First-principles data

- Ru(0001) (clean surface), C atom (bonded to H and 2 C, and to Ru of the surface; C-C 1.44 Å, C-surface Ru 2.17 Å; one of 2 alike) of intact adsorbed PhSH, areal coverage of 0.99 per square nanometer: PBEsol ΔSCF on r2SCAN+rVV10 geometries (remark: not checked against measurements; at best metastable, as a reacted form is lower) core-level C 1s binding-energy shift (relative to C bonded to H and 2 C in gaseous PhSH, C-C 1.39 Å, the higher in binding energy of 2 such, after adding the adsorbate-free surface's work function) -0.88 eV
- bare monoclinic-phase ZrO$_2$ ($\bar{1}$11) substrate, C atom (bonded to 3 H and N; C-N 1.45 Å) of intact adsorbed Ti(NMe2)4, areal coverage of 0.75 per square nanometer: PBEsol ΔSCF on r2SCAN+rVV10 geometries (remark: not checked against measurements) core-level C 1s binding-energy shift (relative to C bonded to 3 H and N in gaseous Ti(NMe2)4, a mean over 8 such atoms) -0.22 eV
- α-cristobalite SiO2(101) with 4.9 single silanols per nm², C atom (in C3H7O2V; bonded to 3 H and C; one of 2 alike) of the adsorbed product of the step O-VO(OiPr)2* + H → O-VO(OiPr)* + iPrOH (earlier: VO(OiPr)3 binds at O-H and loses OiPr as iPrOH), coverage 0.61 per nm²: PBEsol ΔSCF on r2SCAN+rVV10 geometries (remark: not checked against measurements; the product may have lower forms) core-level C 1s binding-energy shift (relative to C bonded to 3 H and C in gaseous VO(OiPr)3) -0.38 eV
- fluorinated m-HfO$_2$($\bar{1}$11) at a coverage of 18.3 F atoms nm⁻², C atom (bonded to O and Co; C-O 1.14 Å, C-Co 1.73 Å) of intact adsorbed CoCp(CO)2, areal coverage of 0.76 per square nanometer: HSE06 ΔSCF on r2SCAN+rVV10 geometries (remark: not checked against measurements; the surface is metastable, as it has a lower form; a bond of the surface opens) core-level C 1s binding-energy shift (relative to C bonded to O and Co in gaseous CoCp(CO)2) 0.40 eV
- Cu(110) (clean surface), C atom (in C6H5CoO; bonded to O and Co, and to 2 Cu of the surface) of the adsorbed product of the step CoCp(CO)2 → Co(C5H5)(CO)* + CO*, areal coverage of 0.93 per square nanometer: RPBE ΔSCF on r2SCAN+rVV10 geometries (remark: not checked against measurements; the product may have lower forms) core-level C 1s binding-energy shift (relative to C bonded to O and Co in gaseous CoCp(CO)2, after adding the adsorbate-free surface's work function) -2.71 eV
- clean, dimerized Si$_{0.5}$Ge$_{0.5}$(100) with p(2x2) dimer buckling, C atom (bonded to 2 H and C, and to Si of the surface) of intact adsorbed C2H4, areal coverage of 0.82 per square nanometer: r2SCAN ΔSCF on r2SCAN+rVV10 geometries (remark: not checked against measurements; one random arrangement of the alloy) core-level C 1s binding-energy shift (relative to C bonded to 2 H and C in gaseous C2H4) -2.09 eV, initial-state part of the C 1s shift (relative to C bonded to 2 H and C in gaseous C2H4) 0.59 eV, final-state (screening) part of the C 1s shift (relative to C bonded to 2 H and C in gaseous C2H4) -2.68 eV
- clean AlN(10$\bar{1}$0) surface, C atom (in C12H10Co2O6; bonded to H, 2 C and 2 Co) of reacted dicobalt hexacarbonyl tert-butylacetylene (rearranged), areal coverage of 0.59 per square nanometer: HSE06 ΔSCF on r2SCAN+rVV10 geometries (remark: not checked against measurements; other products may be lower; less sure, as electrons probably drifted into a level that the hole pulls down) core-level C 1s binding-energy shift (relative to C bonded to H, C and 2 Co in gaseous CCTBA) 0.26 eV
- Ir(111) (clean surface), C atom (bonded to H and 2 C, and to Ir of the surface; C-C 1.48 to 1.51 Å, C-surface Ir 2.10 Å; one of 3 alike) of intact adsorbed RuCp2, areal coverage of 0.98 per square nanometer: RPBE ΔSCF on r2SCAN+rVV10 geometries (remark: not checked against measurements; partly dissociated, with a bond stretched by over 18%; at best metastable, as a reacted form is lower) core-level C 1s binding-energy shift (relative to C bonded to H, 2 C and Ru in gaseous RuCp2, after adding the adsorbate-free surface's work function) -0.95 eV
- clean, distorted cubic TaN(100) surface, C atom (bonded to N and 3 C; one of 2 alike) of intact adsorbed W(NtBu)2(NMe2)2, areal coverage of 0.65 per square nanometer: PBEsol ΔSCF on r2SCAN+rVV10 geometries (remark: not checked against measurements; the thin slab distorts; the surface is metastable, as it has a lower form; the slab is probably too thin, so it may be 0.4 eV off; at best metastable, as a reacted form is lower; a bond of the surface opens; the hole is probably overscreened in this small cell; a charge-transfer final state, so the main line may lie higher) core-level C 1s binding-energy shift (relative to C bonded to N and 3 C in gaseous W(NtBu)2(NMe2)2, after adding the adsorbate-free surface's work function) -0.80 eV
- atomistic model 4 of SiO$_2$ on the basal planes of 4H-SiC, C atom (bonded to 1 H at 1.08 Å and 3 C at 1.64 to 1.65 Å; 0.9 Å from the defect's centre; 0.9 Å into the 4H-SiC from the interface at the Si face (0001) of 4H-SiC) at a regular C-C bond with added F (charge -1; 0.2 Å into the 4H-SiC from the interface at the Si face (0001) of 4H-SiC) in a stack: PBEsol ΔSCF on HSE06 geometries (remark: atoms' shifts narrowly missed their lab check; one small model of the interface; the passivant doesn't stay bonded at the defect) core-level C 1s binding-energy shift (relative to the mean line inside the 4H-SiC without the defect) 2.01 eV, initial-state part of the C 1s shift (relative to the mean line inside the 4H-SiC without the defect) 1.60 eV, final-state (screening) part of the C 1s shift (relative to the mean line inside the 4H-SiC without the defect) 0.41 eV
- a-Al$_2$O$_3$ functionalized with OH at 7.2 groups/nm², C atom (bonded to 3 H and C) of intact adsorbed EtNH2, areal coverage of 0.90 per square nanometer: HSE06 ΔSCF on r2SCAN+rVV10 geometries (remark: not checked against measurements; one small patch, and a learned potential made the glass; the surface is metastable, as it has a lower form) core-level C 1s binding-energy shift (relative to C bonded to 3 H and C in gaseous EtNH2) 0.48 eV
- clean TiN(100) surface, C atom (in C2H5Zn; bonded to 3 H and C) of the adsorbed product of the step ZnEt2 → ZnEt* + Et*, areal coverage of 0.86 per square nanometer: PBEsol ΔSCF on r2SCAN+rVV10 geometries (remark: not checked against measurements; the product may have lower forms) core-level C 1s binding-energy shift (relative to C bonded to 3 H and C in gaseous ZnEt2, after adding the adsorbate-free surface's work function) -2.19 eV
- hydroxylated anatase TiO2(001), with 4.7 terminal OH per nm², C atom (in C8H26N4Zr; bonded to 3 H and N; one of 8 alike) of reacted Zr(NMe2)4 (turned into C8H26N4Zr (with H2 from the slab, on O)), coverage 0.78 per nm²: PBEsol ΔSCF on r2SCAN+rVV10 geometries (remark: not checked against measurements; the real surface's full reconstruction is left out; other products may be lower) core-level C 1s binding-energy shift (relative to C bonded to 3 H and N in gaseous Zr(NMe2)4, a mean over 8 such atoms) 0.25 eV
- bare Si(100) slab with p(2×2) dimer buckling, C atom (in C5H5Mg; bonded to H, 2 C and Mg; one of 5 alike) of the adsorbed product of the step MgCp2 → Mg(C5H5)* + C5H5*, areal coverage of 0.85 per square nanometer: r2SCAN ΔSCF on r2SCAN+rVV10 geometries (remark: not checked against measurements; the product may have lower forms) core-level C 1s binding-energy shift (relative to C bonded to H, 2 C and Mg in gaseous MgCp2) -0.85 eV, initial-state part of the C 1s shift (relative to C bonded to H, 2 C and Mg in gaseous MgCp2) 0.55 eV, final-state (screening) part of the C 1s shift (relative to C bonded to H, 2 C and Mg in gaseous MgCp2) -1.40 eV
- fluorinated hexagonal (wurtzite) ZnO(10$\bar{1}$0) with a surface F density of 11.9 nm⁻², C atom (in C5HF6O2; bonded to O and 2 C; one of 2 alike) of reacted hexafluoroacetylacetone (enol) (split into C5HF6O2 (on Zn) and H (on O)), areal coverage of 0.75 per square nanometer: r2SCAN ΔSCF on r2SCAN+rVV10 geometries (remark: not checked against measurements; the surface is metastable, as it has a lower form; other products may be lower; less sure, as electrons probably drifted into a level that the hole pulls down) core-level C 1s binding-energy shift (relative to C bonded to O and 2 C in gaseous Hhfac, a mean over 2 such atoms) -0.76 eV, final-state (screening) part of the C 1s shift (relative to C bonded to O and 2 C in gaseous Hhfac, a mean over 2 such atoms) -1.51 eV
- zinc-blende ZnS(110) with one H$_2$S per outermost Zn, two thirds intact and one third as SH + H, C atom (in C2H5Zn; bonded to 3 H and C) of the adsorbed product of the step S-H* + ZnEt2 → S-ZnEt* + C2H6, areal coverage of 0.82 per square nanometer: r2SCAN ΔSCF on r2SCAN+rVV10 geometries (remark: not checked against measurements; the surface is metastable, as it has a lower form; the product may have lower forms) core-level C 1s binding-energy shift (relative to C bonded to 3 H and C in gaseous ZnEt2) -1.59 eV, initial-state part of the C 1s shift (relative to C bonded to 3 H and C in gaseous ZnEt2) -0.46 eV, final-state (screening) part of the C 1s shift (relative to C bonded to 3 H and C in gaseous ZnEt2) -1.13 eV
- β-Si$_3$N$_4$(0001) surface with 6.0 OH and 6.0 NH groups per nm², C atom (in C11H24HfN3; bonded to 3 H and N; one of 6 alike) of reacted HfCp(NMe2)3 (turned into C11H24HfN3 (with H from the slab, on O)), areal coverage of 0.67 per square nanometer: HSE06 ΔSCF on r2SCAN+rVV10 geometries (remark: not checked against measurements; the surface is metastable, as it has a lower form; other products may be lower) core-level C 1s binding-energy shift (relative to C bonded to 3 H and N in gaseous HfCp(NMe2)3) -0.05 eV
- hydroxylated hexagonal La$_2$O$_3$(0001) with a surface OH concentration of 10.0 × 10¹⁴ cm⁻², C atom (in C12H29N3Ta; bonded to 2 H, N and C; 4.0 Å above the adsorbate-free surface's top heavy atom) of the adsorbed product of the step O-H* + Ta(NtBu)(NEt2)3 → O-Ta(NtBu)(NEt2)2* + HNEt2, areal coverage of 0.83 per square nanometer: r2SCAN ΔSCF on r2SCAN+rVV10 geometries (remark: not checked against measurements; one of several forms of this termination; the surface is metastable, as it has a lower form; the product may have lower forms; a little less sure, as it converged slowly) core-level C 1s binding-energy shift (relative to C bonded to 2 H, N and C in gaseous Ta(NtBu)(NEt2)3, a mean over 6 such atoms) -1.72 eV, final-state (screening) part of the C 1s shift (relative to C bonded to 2 H, N and C in gaseous Ta(NtBu)(NEt2)3, a mean over 6 such atoms) -0.76 eV
- cubic diamond (C), Sn-N pair (Sn$_\text{C}$–N$_\text{C}$), charge -1, atom: C with 3 C at 1.48 to 1.54 Å and 1 Sn at 2.32 Å, 2.2 Å from the defect: PBEsol ΔSCF on r2SCAN geometries (remark: such values missed their lab check; one k-point can split like atoms by about 0.3 eV) core-level C 1s binding-energy shift (relative to the perfect crystal) -3.56 eV
- ZB InP, O-C pair (O$_\text{P}$–C$_\text{P}$), charge 0, atom: C with 4 In at 2.18 to 2.26 Å, part of the defect: r2SCAN ΔSCF (remark: such values missed their lab check; one k-point can split like atoms by about 0.3 eV) core-level C 1s binding-energy shift (relative to C on P's site at charge -1) 0.39 eV, initial-state part of the C 1s shift (relative to C on P's site at charge -1) 0.39 eV, final-state (screening) part of the C 1s shift (relative to C on P's site at charge -1) 0.00 eV
- 4H-SiC (space group P6$_3$mc), Se-for-C substitution (Se$_\text{C}$), 4H polytype, charge 0, on the C site with 4 Si at 1.88 to 1.90 Å, atom: C with 4 Si at 1.84 to 1.90 Å, 3.2 Å from the defect: HSE06 ΔSCF on r2SCAN geometries (remark: such values missed their lab check) core-level C 1s binding-energy shift (relative to the same site in the perfect crystal) 0.31 eV, core-level C 1s binding-energy shift (relative to the mean over C's sites in the perfect crystal) 0.29 eV
- Ta(110) (clean surface), C atom (in C8H13Pt; bonded to 3 H and Pt) of reacted Pt(MeCp)Me3 (split into C8H13Pt (on Ta) and CH3 (on Ta)), areal coverage of 0.81 per square nanometer: r2SCAN ΔSCF on r2SCAN+rVV10 geometries (remark: not checked against measurements; other products may be lower) core-level C 1s binding-energy shift (relative to C bonded to 3 H and Pt in gaseous Pt(MeCp)Me3, after adding the adsorbate-free surface's work function) -1.11 eV, initial-state part of the C 1s shift (relative to C bonded to 3 H and Pt in gaseous Pt(MeCp)Me3, after adding the adsorbate-free surface's work function) 0.98 eV, final-state (screening) part of the C 1s shift (relative to C bonded to 3 H and Pt in gaseous Pt(MeCp)Me3, after adding the adsorbate-free surface's work function) -2.09 eV